Computed values

Formula	Space group	Case	Theory	Remark	Result
Cl₄In₂RbTl	P2/m	biaxially strained by +3.6% in the (010) plane	OFR2	-	energy relative to the unstrained structure 5.411 meV atom⁻¹; ⟨σ_∥⟩ (tension positive) 0.920 GPa
AlBNP	Pmm2	uniaxial [001] strain of -2.4%	PET-MAD-S 1.6 (machine-learned potential)	doubtful: it relaxed to a cell whose proportions differ from the given one's by over 8%	energy relative to the unstrained structure 4.014 meV atom⁻¹; axial stress under uniaxial loading (tensile positive) -4.841 GPa
CoGeV	P6₃/mmc	-2.4% equibiaxial strain in (0001), other strain components zero	DFT-PBEsol	-	energy relative to the unstrained structure 25.74 meV atom⁻¹; ⟨σ_∥⟩ (tension positive) -15.12 GPa
chalcopyrite zinc germanium diphosphide	-	biaxially strained by +2.4% in the (001) plane	DFT-PBEsol	-	energy relative to the unstrained structure 8.305 meV atom⁻¹; ⟨σ_∥⟩ (tension positive) 2.940 GPa
BaO₃Sn₂	C2/c	shear strain of +1.5% between the [001] and [010] directions	SevenNet-l3i5 (machine-learned potential)	-	energy relative to the unstrained structure -0.579 meV atom⁻¹; shear component of the stress tensor 0.076 GPa
In₃Ru	P4₂/mnm	uniaxial [110] strain of +2.4%	vdW-DF	-	energy relative to the unstrained structure 4.380 meV atom⁻¹; axial stress under uniaxial loading (tensile positive) 2.334 GPa
post-perovskite MgGeO3	Cmcm	-1% biaxial strain in the (100) plane	DFT-r2SCAN	-	energy relative to the unstrained structure 2.770 meV atom⁻¹; ⟨σ_∥⟩ (tension positive) -4.986 GPa
zinc blende cadmium(II) telluride	F4̄3m	uniaxial [110] strain of -1.6%	DFT (LDA)	-	energy relative to the unstrained structure 1.206 meV atom⁻¹; axial stress under uniaxial loading (tensile positive) -0.708 GPa
Al₄N₃P	Pm	biaxially strained by +3% in the (001) plane	DFT-r2SCAN	-	energy relative to the unstrained structure 20.75 meV atom⁻¹; ⟨σ_∥⟩ (tension positive) 8.618 GPa
BiCdPSi	I2₁2₁2₁	uniaxial [010] strain of -1.2%	DFT-r2SCAN	-	energy relative to the unstrained structure 0.605 meV atom⁻¹; axial stress under uniaxial loading (tensile positive) -0.614 GPa
SnSi7	P3m1	+3.6% biaxial strain in the (0001) plane	PET-MAD-S 1.6 (machine-learned potential)	-	energy relative to the unstrained structure 30.03 meV atom⁻¹; ⟨σ_∥⟩ (tension positive) 5.812 GPa
AgAt₄In	I4̄	biaxially strained by +1.6% in the (001) plane	DFT-PBEsol	-	energy relative to the unstrained structure 0.526 meV atom⁻¹; ⟨σ_∥⟩ (tension positive) 0.118 GPa
ordered Cd₀.₆Zn₀.₄S₀.₈Se₀.₂	R3m	uniaxial [112̄0] strain of -1%	r2SCAN+D3(BJ)-ATM	-	energy relative to the unstrained structure 0.430 meV atom⁻¹; axial stress under uniaxial loading (tensile positive) -0.595 GPa
stannite Cu₂HgSe₄Sn	-	shear strain of +4.5% between the [001] and [110] directions	DFT (LDA)	-	energy relative to the unstrained structure 4.690 meV atom⁻¹; shear component of the stress tensor 1.411 GPa
1T-HfSe2	P-3m1	-1.2% biaxial strain in the (0001) plane	rVV10	-	energy relative to the unstrained structure 3.109 meV atom⁻¹; ⟨σ_∥⟩ (tension positive) -1.642 GPa
BeBrCl₃Cu₂	Cm	-2.4% equibiaxial strain in (010), other strain components zero	GFN1-xTB (tight binding)	-	energy relative to the unstrained structure 6.262 meV atom⁻¹; ⟨σ_∥⟩ (tension positive) -1.938 GPa